{"formula": "step H2O* + Br* → HBr* + OH* on Mo5Si3(110) with Si termination", "xc": "harmonic transition-state theory on rev-vdW-DF2", "remark": "this method missed its lab check on barriers; the path's real top is probably higher; only an estimate, as no saddle converged", "log10 of the forward reaction rate per site in s⁻¹ at unit coverages and 200 °C": 3.7, "log10 of the forward reaction rate per site in s⁻¹ at unit coverages and 300 °C": 5.4, "log10 of the forward reaction rate per site in s⁻¹ at unit coverages and 400 °C": 6.5, "log10 k_b (s⁻¹ per site, unit coverages) at 300 °C": 12.5}
{"formula": "Ru(0001), with a quarter layer of O in hcp hollows (2×2)", "case": "band of the C-H stretch of CH3 bonded to three Ru (the higher in wavenumber of 2 such; one mode per cell) at the reacting site after the step AlMe3 → AlMe2* + Me*, 1.0 nm² cell", "xc": "rev-vdW-DF2", "remark": "the product may have lower forms", "mean internuclear distance r of the bonds taking part in the stretch [Å]": 1.106}
{"formula": "4H-carborundum", "sg": "P63mc", "case": "Fe_Si center, on the hexagonal site of Si, net spin 4 μB at charge 0 and 5 μB at charge -1", "xc": "DFT-HSE06", "remark": "such values missed their lab check", "Franck–Condon shift d_FC in charge state 0, from the geometry of charge state -1 [eV]": 0.28, "Huang–Rhys factor in charge state 0, starting from the geometry of charge state -1": 3.8, "effective mode energy in charge state 0, one-dimensional 0/-1 configuration coordinate [meV]": 62, "Franck–Condon shift d_FC in charge state -1, from the geometry of charge state 0 [eV]": 0.30, "Huang–Rhys factor in charge state -1, starting from the geometry of charge state 0": 3.9, "effective mode energy in charge state -1, one-dimensional 0/-1 configuration coordinate [meV]": 67}
{"formula": "transition state of nitrogen in-diffusion at the Al–Rh-terminated RhAl(110) surface", "case": "1.3 N atoms/nm², between its most stable site on the surface and that up to 2.15 Å deep", "xc": "rev-vdW-DF2", "maximum relaxation distance of any host atom [Å]": 0.65, "energy cost of distorting the host lattice [eV]": 1.26}
{"formula": "α-aluminum(III) oxide", "sg": "R-3c", "case": "F_O-F_O pair, charge -1, spin 1/2, about C1 symmetry, nucleus: F with 3 Al at 1.83 to 2.11 Å and 1 F at 2.06 Å, part of the defect, 3.01 Å from the atom with the most spin", "xc": "DFT-HSE06", "remark": "this charge is never the stable one; in a test radical the isotropic part was over 25% off the all-electron value", "smallest-magnitude ¹⁹F HFC tensor principal component [MHz]": 0.28, "principal fluorine-19 hyperfine coupling of intermediate magnitude [MHz]": -1.70, "¹⁹F principal hyperfine coupling constant (largest in magnitude) [MHz]": -3.34, "core-electron contribution A_1c to the ¹⁹F Fermi contact term [MHz]": -0.04}
{"formula": "CH3N(CH3)CH2CH2N adsorbed on Co/Si-terminated CoSi2(110)", "xc": "r²SCAN+rVV10//rev-vdW-DF2", "remark": "the same calculation in rev-vdW-DF2 missed its lab check", "E_form (ref. CH4(g), NH3(g), H2(g)) [eV]": 2.69}
{"formula": "Si-Si bond cleavage in Si(OH)3-SiH2F (a cluster model of silicon) by OH⁻ in aqueous solution", "case": "3 further explicit waters, etchant at 1 mol/L, associative path", "xc": "LC-ωPBE-D3(BJ)/SMD//B3LYP-D4", "remark": "this method missed its lab check", "Gibbs free energy of the reactant complex relative to the separated reactants at 25 °C [kJ/mol]": -13.4, "activation free energy ΔG‡ from the isolated reactants to TS1 at 25 °C (H transfer with formation of the Si-O bond) [kJ/mol]": 35.2, "Gibbs free energy of the first intermediate (adduct) relative to the separated reactants at 25 °C [kJ/mol]": 10.1, "free energy of the Si–Si cleavage transition state TS2 at 25 °C relative to the reactants at infinite separation [kJ/mol]": 38.8, "ΔG of the second intermediate vs. separated reactants (bond broken, new group bound to the center, 25 °C) [kJ/mol]": -6.3, "ΔG(separated reactants → H-transfer TS3) at 25 °C [kJ/mol]": -5.7}
{"formula": "a-SiO2 surface at a coverage of 4.1 OH/nm²", "case": "band of the O-H stretch of OH bonded to Si (2 modes per cell) at the reacting site after the step O-H* + O-MoOCl3* → (O)2MoOCl2* + HCl (earlier: MoOCl4 binds at O-H and loses Cl as HCl), 1.5 nm² cell", "xc": "r²SCAN+rVV10", "remark": "not checked against measurements; one small patch, and a learned potential made the glass; the product may have lower forms", "infrared intensity per cell for polarization perpendicular to the surface [km/mol]": 44}
{"formula": "Ir (iridium)", "sg": "Fm-3m", "case": "random distribution of Cl on the Ir sublattice, 2.9 per 100 lattice sites", "xc": "DFT-PBEsol", "root-mean-square displacement of atoms from their ideal lattice positions [Å]": 0.10, "largest principal strain against the perfect crystal at equal volume, in any cell, uncertain by up to 2 points [%]": 0.1}
{"formula": "amorphous In-Zn oxide (In:Zn = 2:1)", "case": "Zn atom (bonded to 4 O; 3.30 Å from the defect) at interstitial H (charge -1; as H on metal; nearest metals Zn at 1.7 Å, In at 1.9 Å, In at 2.7 Å, In at 3.1 Å and In at 3.2 Å)", "xc": "HSE06 on r²SCAN geometries", "remark": "such values missed their lab check; a learned potential made the glass; usually not the lowest form at this charge; the sign means little, as η is near 1", "C_Q(⁶⁷Zn) [MHz]": -21.3}
{"formula": "AlCpI2 adsorbed on Al/Cu-terminated η2-CuAl(001) (axes b < c < a)", "xc": "r²SCAN+rVV10//rev-vdW-DF2", "remark": "the same calculation in rev-vdW-DF2 missed its lab check on binding energies; an adsorbate's ring lies on the surface, and has nearly left its metal", "harmonic free energy of adsorption at 10 Pa and 200 °C [eV]": -1.14, "harmonic free energy of adsorption at 10 Pa and 300 °C [eV]": -0.83, "harmonic free energy of adsorption at 10 Pa and 400 °C [eV]": -0.52}
{"formula": "reaction MoH2(EtCp)2* → MoH(EtCp)2* + H* on Mo(110) precovered with 1.7 (EtCp) per nm²", "case": "1.75 nm² cell", "xc": "optB88-vdW//rev-vdW-DF2", "remark": "the same calculation in rev-vdW-DF2 missed its lab check on clean surfaces' barriers; an adsorbate's ring lies on the surface, and has nearly left its metal", "activation energy (E_a) relative to the adsorbed reactant state [eV]": 0.19}
{"formula": "reaction SiN(CH3)2* → N(CH3)2* + Si* on Ni/Si-terminated NiSi(010) (axes b < a < c)", "xc": "rev-vdW-DF2", "d_TS(N-Si), breaking bond [Å]": 2.67, "magnitude of the TS imaginary frequency with the slab atoms held fixed [cm^-1]": 135, "net QTAIM charge on the adsorbate in the transition state [e]": -0.36, "ZPE correction to E_a,fwd [eV]": -0.04}
{"formula": "aqueous [Cu(C3H4N2)2(OH)(H2O)2]⁺", "case": "square pyramidal, doublet, ligand bound by 2 ring N, protonated at ring N ×2; ligand, in any protonation state: pyrazole", "xc": "ωB97M-V/SMD//B3LYP-D4 with no outer waters", "E(HOMO) [eV]": -9.751, "E_LUMO (possibly a diffuse state) [eV]": -0.195, "implicit solvation energy [kJ/mol]": -250.5, "dipole moment about the center of mass [D]": 5.58}
{"formula": "low-k OSG Si-C scission by OH⁻(aq) with N(CH3)4⁺(aq) (cluster model Si(OSiH3)2(OH)-CH3)", "case": "3 further explicit waters, etchant at 1 mol/L, its parts already together, associative path", "xc": "ωB97M-V/SMD//B3LYP-D4", "remark": "this method missed its lab check", "Gibbs free energy of the reactant complex relative to the separated reactants at 25 °C [kJ/mol]": -18.6, "Gibbs free energy change at 25 °C from the separated reactants to transition state 1 (Si-O bond-forming step) [kJ/mol]": 48.6, "ΔG(INT) vs. separated reactants (adduct, 25 °C) [kJ/mol]": 21.8, "relative free energy of TS2 at 25 °C (Si-C cleavage and H transfer, separated reactants taken as zero) [kJ/mol]": 120.5, "ΔG of the product complex vs. separated reactants (25 °C) [kJ/mol]": -103.9}
{"formula": "wurtzite gallium mononitride", "case": "O_N-Vac_Ga pair, net spin 2 μB at charge 0 and 1 μB at charge -1", "xc": "DFT-r2SCAN", "remark": "the spin is unsure; such barriers missed their lab check, and real ones can be far lower", "E_b (Marcus), electron capture, q = 0 [eV]": 0.71, "classical hole trapping barrier from configuration-coordinate potential energy curves, defect charge -1 before capture [eV]": 0.31, "Marcus barrier height for hole trapping at the defect with charge -1 [eV]": 0.26}
{"formula": "beta-gallium sesquioxide", "case": "Fe_Ga-Mg_Ga pair, charge -1, spin 5/2, on the Ga site with 6 O at a mean 2.00 Å and the Ga site with 6 O at a mean 2.00 Å, about C1 symmetry, nucleus: Fe with 6 O at 1.89 to 2.17 Å, part of the defect and with the most spin", "xc": "DFT-HSE06", "integrated spin magnetization in the atom's Voronoi volume [electrons]": 4.297, "integrated s spin density inside the atomic PAW sphere [electrons]": 0.012, "p-projected spin magnetization within the atom's PAW sphere [electrons]": 0.023, "atomic d spin population ρ_d (PAW sphere) [electrons]": 4.224}
{"formula": "Pca2₁ HfO2 with 12.5% Ce on the cation sites", "case": "(111) film at +2% biaxial strain, one quasi-random Hf28Ce4O64 cell, uniform polarization reversal through the tetragonal structure", "xc": "DFT-r2SCAN", "remark": "the same calculation in r2SCAN+rVV10 missed its lab check; real films switch at far lower fields", "theoretical intrinsic coercivity from the steepest slope of the polarization-reversal path, forward [MV/cm]": 11.4, "intrinsic coercive field from the maximum slope of the switching path, backward [MV/cm]": 10.8}
{"formula": "gaseous IrCp(C4H6)", "case": "name: (butadiene)(cyclopentadienyl)iridium", "xc": "binary-encounter-Bethe (BEB) theory on G0W0 levels//ωB97X-D3(BJ)", "remark": "not checked against measurements", "ionization rate constant K_iz for Maxwellian electrons at T_e = 2 eV [m³/s]": 2e-15, "ionization rate constant K_iz for Maxwellian electrons at T_e = 3 eV [m³/s]": 1.2e-14, "ionization rate constant K_iz for Maxwellian electrons at T_e = 5 eV [m³/s]": 5.8e-14, "ionization rate constant K_iz for Maxwellian electrons at T_e = 10 eV [m³/s]": 2.5e-13}
{"formula": "Sc-doped polar orthorhombic Hf0.5Zr0.5O2 (Pca2₁) with Sc on 12.5% of cation sites and charge-compensating vacancies on 3.12% of O sites", "case": "(111) film at 0% biaxial strain, one quasi-random Hf14Zr14Sc4O62 cell, uniform polarization reversal through the tetragonal structure", "xc": "DFT-PBEsol", "remark": "not checked against measurements", "ΔE_sw (switching barrier) [meV per formula unit]": 24.7, "ΔE(reversed − initial), same dopant site occupancy [meV per formula unit]": 6.4, "spontaneous polarization P_s (half the switched charge along c) [μC cm⁻²]": 42.3}
{"formula": "the reaction Cu(acac)2* → Cu(acac)* + acac* on Al-terminated θ-CuAl2(001) precovered with 2.7 CH3CH(CH2)CH3 per nm²", "case": "1.83 nm² cell, acac: acetylacetonate", "xc": "r²SCAN+rVV10//rev-vdW-DF2", "remark": "the same calculation in rev-vdW-DF2 missed its lab check on clean surfaces' barriers; the surface itself rearranges; the layer rearranges into a higher form than its reference, and a lower one may exist; it may split as it lands; the search may have missed a lower arrangement of the layer", "activation energy (E_a) relative to the adsorbed reactant state [eV]": 0.48}
{"formula": "zinc blende gallium monoarsenide", "sg": "F-43m", "case": "Si_Ga-Vac_As pair, charge +1, spin 1/2, about Cs symmetry, nucleus: Ga with 4 As at 2.44 to 2.49 Å, 4.04 Å from the atom with the most spin", "xc": "DD-PBE0 on HSE06 geometries", "remark": "this charge is never the stable one; the isotropic part lacks core polarization", "gallium-69 contact hyperfine constant [MHz]": 66.3, "dipolar hyperfine coupling T(⁶⁹Ga) (A∥ = A_iso + 2T) [MHz]": 7.53}
{"formula": "MgO (magnesium monoxide)", "sg": "Fm-3m", "case": "struck O lattice atom, bonded to 6 Mg, 184-atom cell at 0 K, kicked about 3° off [211], 33° from pointing at a bonded neighbour, on a line that passes 1.1 Å from the Mg atom 1.8 Å ahead, one trajectory after a recoil of 42.8 eV", "xc": "r²SCAN molecular dynamics", "E_kin of the PKA at 28.1 fs [eV]": 4.05, "E_kin of the PKA at 41.12 fs [eV]": 2.55, "E_kin of the PKA at 62.35 fs [eV]": 0.19, "E_kin of the PKA at 93.64 fs [eV]": 0.33, "E_kin of the PKA at 139.12 fs [eV]": 0.39, "E_kin of the PKA at 209.64 fs [eV]": 0.16}
{"formula": "a-GaZnO (Ga:Zn = 5:1)", "case": "Ga atom (with a share of the trapped electrons; neighbours O at 1.86, 1.97 and 1.98 Å; nearest metal Ga at 2.51 Å; 1.26 Å from the defect) at an O vacancy (charge 0; the missing O was bonded to 3 Ga; nearest metals Ga at 1.3 Å, Ga at 1.4 Å, Ga at 3.0 Å, Ga at 3.2 Å and Ga at 3.5 Å)", "xc": "DFT-r2SCAN", "remark": "not checked against measurements; a learned potential made the glass; includes a lasting rearrangement of the glass; with the core hole its sign may differ", "initial-state ΔBE(Ga 1s) vs. the Ga mean in the defect-free film [eV]": 0.19, "Ga 1s binding energy shift in the initial-state approximation, relative to the same atom without the defect [eV]": -0.03}